According to WC, SrAuO<sub>2</sub> (C2/m, monoclinic) (uniaxially strained by -1.5% along [010]) has a CBM effective mass of 0.44 m₀.